First-principles data

crystal; system; functional; remark; 1σ dispersion of the change in X-ray absorption centroid position at the oxygen K edge over 17 sites [eV]; O K-edge absorption centroid shift relative to the same atom without the defect, averaged over the 3 sites coordinated by 2 Ga and 1 Zn [eV]; shift of the centroid of the O K-edge absorption (relative to the same atom without the defect, mean over the 3 sites where it's bonded to 1 In, 1 Ga and 1 Zn) [eV]; shift of the centroid of the O K-edge absorption (relative to the same atom without the defect, mean over the 4 sites where it's bonded to 1 In, 1 Ga and 2 Zn) [eV]
amorphous indium gallium zinc oxide with an atomic ratio of In:Ga:Zn = 1:3:6; O atom (of those within 4 Å) whose 1s level changes most at an O vacancy (charge +2); LAK with a full core hole on r²SCAN geometries; "such values missed their lab check; a learned potential made the glass; some sites aren't minima in HSE06; some sites include a lasting rearrangement of the glass"; 0.26; -0.19; -0.01; 0.05